dissociation of Al(N(CH3)2)2F* into Al(N(CH3)2)2* and F* on Al/Rh-terminated RhAl(110) | rev-vdW-DF2 (remark: this method puts whole depositions too far uphill) | surface reaction energy ΔE, each adsorbate in its own cell 0.83 eV
Ru(0001) with 4.0 Cl per nm² on its terrace, etch step *RuO3 + *Cl → RuO3Cl(g) (the Ru is an adatom, and takes Cl from the terrace), 1.01 nm² cell | r²SCAN+rVV10 (remark: not checked against measurements; a structure isn't fully relaxed) | energy change to the adsorbed product in its lowest-energy binding mode found 0.67 eV
HN(CH3)2_ad → N(CH3)2_ad + H_ad on RhSi(011) (MnP-type, Si-terminated, axes b < a < c) | r²SCAN+rVV10//rev-vdW-DF2 (remark: not checked against measurements) | surface reaction energy ΔE, each adsorbate in its own cell 0.23 eV
H atom transfer from adsorbed CH3CH to the Si-terminated TaSi2(10-12) surface, leaving CH3C* | rev-vdW-DF2 (remark: not checked against measurements) | surface reaction energy ΔE, each adsorbate in its own cell -0.24 eV
clean C54-TiSi2(001), reaction Hf(OtBu)4 → Hf(OtBu)3* + OtBu* (Hf(OtBu)4 = tetrakis(tert-butoxo)hafnium), supercell area of 1.57 nm² | RPBE//r²SCAN+rVV10 (remark: not checked against measurements; the slab has a lower form) | reaction energy before product desorption, relative to the separated reactants, with the surface annealed 0.08 eV
the reaction SiHCH2CHCH2* → CH2CHCH2* + SiH* on Si-terminated NiSi2(111) | rev-vdW-DF2 (remark: not checked against measurements) | surface reaction energy ΔE, each adsorbate in its own cell 0.38 eV
dissociation step *CCHCH(C)O → *CCHCHO + *C on the (111) facet of Ir | r²SCAN+rVV10//rev-vdW-DF2 (remark: not checked against measurements) | surface reaction energy ΔE, each adsorbate in its own cell -0.94 eV
surface step SiCl2F2(ads) → SiCl2F(ads) + F(ads) on CsCl-structured RuSi(110) with mixed Ru/Si termination | optB88-vdW//rev-vdW-DF2 (remark: not checked against measurements) | surface reaction energy ΔE, each adsorbate in its own cell -0.64 eV
MoCl5* → MoCl4* + Cl* on Mo(110) precovered with 5.3 Cl/nm², A = 1.12 nm² | rev-vdW-DF2 (remark: this method puts whole depositions too far uphill; the layer rearranges into a higher form than its reference, and a lower one may exist; it may split as it lands) | surface reaction energy ΔE, each adsorbate in its own cell -1.01 eV
a-SiO2 (4.1 OH/nm²), reaction [C11H19O2]* + Ru(tmm)(CO)3 → [C11H19O2]Ru(tmm)(CO)2* + CO (Ru(tmm)(CO)3 = tricarbonyl(trimethylenemethane)ruthenium) at a full inhibitor layer of 2,2,6,6-tetramethyl-3,5-heptanedione (enol) (bound by Hthd + OH* → C11H19O2* + H2O; 1.4 per nm²), supercell area of 1.45 nm² | ωB97M-V//r²SCAN+rVV10 (remark: not checked against measurements; one patch of a glass that a learned potential made; the reference layer relaxed to a lower form; the slab has a lower form) | reaction energy to the adsorbed products, relative to the separated reactants 1.19 eV | reaction energy to the fully separated products, referenced to the separated reactants 1.20 eV
bond-breaking step that turns adsorbed CH2CHCHCH2 into adsorbed CH2CHCHCH plus hydrogen adatom on N/Ti-terminated TiN(100) | rev-vdW-DF2 (remark: not checked against measurements) | surface reaction energy ΔE, each adsorbate in its own cell 1.47 eV
amorphous Ta2O5 with 4.7 OH per nm², reaction O-H* + hexyne → O-(hexyne·H)* (hexyne = 3-hexyne), 1.27 nm² cell | rev-vdW-DF2//r²SCAN+rVV10 (remark: not checked against measurements; one patch of a glass that a learned potential made; the slab has a lower form) | reaction energy before product desorption, relative to the separated reactants, with the surface annealed -1.66 eV
bare monoclinic HfO2(-111), reaction Hf(NEtMe)4 → Hf(NEtMe)3* + NEtMe* (dissociative adsorption), 1.31 nm² cell | ωB97M-V//r²SCAN+rVV10 (remark: not checked against measurements) | reaction energy relative to the separated reactants -3.80 eV | E_rxn at the most stable site found (product vs. separated reactants) -4.54 eV
reaction TaNF* → TaN* + F* on N-terminated ε-TaN(10-11) | optB88-vdW//rev-vdW-DF2 (remark: this method puts whole depositions too far uphill) | surface reaction energy ΔE, each adsorbate in its own cell 0.21 eV
a-Al2O3 (7.2 OH/nm²), reaction Mo(C6H6)2 → Mo(C6H6)* + C6H6 at a full inhibitor layer of acetic acid (bound by AcOH + OH* → C2H3O2* + H2O; 5.4 per nm²), less one molecule per cell,, supercell area of 1.11 nm² | r²SCAN+rVV10 (remark: not checked against measurements; a structure isn't fully relaxed; one patch of a glass that a learned potential made; the reference layer relaxed to a lower form; the separated products may be too high; the slab has a lower form) | reaction energy to the fully separated products, referenced to the separated reactants 2.23 eV
Si(100)-(2×1) slab fully F-capped at the dimers, one F per dimer atom, etch step (*Si)GeF3 + F(g) → *Si• + GeF4(g) (F• breaking the last Ge-Si back bond, from the Ge side; once the site has reacted with 2 F2; Ge in place of the reacting Si atom), cell area 1.18 nm² | HSE06-D3(BJ)//r²SCAN+rVV10 (remark: not checked against measurements) | energy of the separated products relative to the separated reactants -2.72 eV
pristine W(110), reaction HfCp2Me2 → Hf(C5H5)2Me* + Me* (HfCp2Me2 = bis(cyclopentadienyl)dimethylhafnium) at a full inhibitor layer of ethanol (bound by EtOH → C2H5O* + ½ H2; 6.7 per nm²), supercell area of 1.48 nm² | optB88-vdW//r²SCAN+rVV10 (remark: not checked against measurements; a product has no bond to the surface, and might desorb; the inhibitors move aside, over an unknown barrier) | reaction energy to the adsorbed products, relative to the separated reactants 0.93 eV
surface reaction acac(ads) + O(ads) → CH3C(O)CHC(CH2)O(ads) + OH(ads) on Pt(111), acac: acetylacetonate | r²SCAN+rVV10//rev-vdW-DF2 (remark: not checked against measurements) | surface reaction energy ΔE, each adsorbate in its own cell -0.30 eV
otherwise clean Si0.5Ge0.5(001)-(2×1) coherently strained to Si (−2.0% strain), reaction SiH2Cl* → SiHCl* + H* (decomposition of an adsorbed fragment; the group's H moves to a surface Si atom that is two bonds from its site, and its Si atom bonds to a surface Ge atom that is two bonds from its site) at the two atoms of one dimer (Si-SiH2Cl and Si-Cl), surface supercell of 2.36 nm² | r²SCAN+rVV10 (remark: not checked against measurements; a state with two lone dangling bonds may have a lower, spin-polarized form; one random arrangement of the alloy) | Δ_rE -0.39 eV
cyclo[CH(SiH)CHCHCHCH]* → C5H5* + SiH* on the Si-terminated PtSi(011) surface (b < a < c) | optB88-vdW//rev-vdW-DF2 (remark: not checked against measurements) | surface reaction energy ΔE, each adsorbate in its own cell 0.46 eV
fluorinated bixbyite In2O3(111), with 3.4 F per nm², ligand transfer F* + Si(CH3)3(NMe2) → NMe2* + SiF(CH3)3, which hands NMe2 to a top In atom (originally bonded to 3 O and 3 F), 1.78 nm² cell | ωB97M-V//r²SCAN+rVV10 (remark: not checked against measurements) | ΔE (separated reactants → separated products, most stable surface structure found) -0.30 eV
elementary step SiH2N(CH3)2* → SiHN(CH3)2* + H* on the Ni-terminated (100) surface of δ-Ni2Si (axes b < a < c) | r²SCAN+rVV10//rev-vdW-DF2 (remark: not checked against measurements) | surface reaction energy ΔE, each adsorbate in its own cell 0.31 eV
reaction cyclo[CH2CH2CH2CH2CH]* → cyclo[CH2CH2CH2CHCH]* + H* on Si-terminated hexagonal MoSi2(10-11) | r²SCAN+rVV10//rev-vdW-DF2 (remark: not checked against measurements) | surface reaction energy ΔE, each adsorbate in its own cell -0.34 eV
amorphous Si3N4 with NH2 and NH surface densities of 4.3 and 4.3 nm⁻², etch step (*N)3Si(NH2) + HF(g) → (*N)2SiF(NH2) + *NH (HF breaking the Si-N back bond, with a neighbouring group of the surface as the proton's relay), at the silicon atom originally bound to nitrogen at 1.73, 1.73, 1.79 and 1.79 Å, with the 1.79 Å bond being cleaved, 1.16 nm² slab model | r²SCAN+rVV10 (remark: not checked against measurements; its edge-sharing tetrahedra may be unusually reactive; one patch of a glass that a learned potential made; one site of one small amorphous model; the surface is metastable, as it has a lower form) | reaction energy from separated reactants to product -2.14 eV
otherwise clean GaAs(001)-β2(2×4) surface, reaction C2H5* → H* + C2H4(g) (β-hydride elimination; the group's β H atom goes to a surface Ga atom that is bonded to its site) at the two atoms of one dimer (As-C2H5 and bare As), one of the top dimers, in-plane cell area 2.55 nm² | rev-vdW-DF2//r²SCAN+rVV10 (remark: not checked against measurements) | energy change of reaction, final state = separated products 1.40 eV | ΔE_rxn (adsorbed products, before desorption) 1.28 eV | E_des (product) 0.13 eV
clean p(2×2)-reconstructed Ge(100) surface with asymmetric dimers, reaction AsH3 → AsH2* + H*, supercell area of 1.28 nm² | optB88-vdW//r²SCAN+rVV10 (remark: not checked against measurements) | reaction energy to the adsorbed products, relative to the separated reactants -1.26 eV
H2O* dissociation to OH* and H* on NiSi(010) with mixed Ni/Si termination (indexed with b < a < c) | rev-vdW-DF2 (remark: not checked against measurements) | surface reaction energy ΔE, each adsorbate in its own cell -1.04 eV
the reaction CH3C(CH)NH2* → CH3C(C)NH2* + H* on Co(0001) | optB88-vdW//rev-vdW-DF2 (remark: not checked against measurements) | surface reaction energy ΔE, each adsorbate in its own cell -0.08 eV
hydroxylated (-111) surface of monoclinic ZrO2, with 4.5 bridging OH groups per nm², reaction MoO2Br2 → MoO2Br* + Br*, supercell area of 1.33 nm² | ωB97M-V//r²SCAN+rVV10 (remark: not checked against measurements) | reaction energy to the adsorbed products, relative to the separated reactants -2.69 eV
the reaction CH3C(CH2)CH3* → CH3C(CH2)CH2* + H* on Al/Ni-terminated NiAl(110) | rev-vdW-DF2 (remark: not checked against measurements) | surface reaction energy ΔE, each adsorbate in its own cell 0.28 eV
reaction Me-amd* + O* → CH3NC(CH3)NCH2* + OH* on Ni(111), Me-amd: N,N'-dimethylacetamidinate | optB88-vdW//rev-vdW-DF2 (remark: not checked against measurements) | surface reaction energy ΔE, each adsorbate in its own cell 0.07 eV
pristine Cu(111), reaction [C2H3O2]* + Hf(NO3)4 → NO3* + [C2H3O2]Hf(NO3)3* at a full inhibitor layer of acetic acid (bound by AcOH → C2H3O2* + ½ H2; 6.7 per nm²), less one molecule per cell,, supercell area of 1.48 nm² | rev-vdW-DF2//r²SCAN+rVV10 (remark: not checked against measurements) | reaction energy to the adsorbed products, relative to the separated reactants -1.02 eV